| crystal | symmetry | system | functional | remark | result |
|---|---|---|---|---|---|
| ZrW$_2$MoN$_4$ | P2/m | under uniaxial strain of +1.6% in the [100] direction | PBEsol | doubtful: the k-mesh, or the interpolation on it, may be too coarse | DOS near E$_F$ (about ±0.2 eV) 0.418 states/eV per atom |
| TiTaNbRu$_3$ | Amm2 | (010) biaxial strain, ε = -1.2% | r2SCAN | - | DOS near E$_F$ (about ±0.2 eV) 0.743 states/eV per atom; strain energy 5.701 meV per atom; direction-averaged in-plane stress σ$_{ip}$ (positive for tension) -4.640 GPa |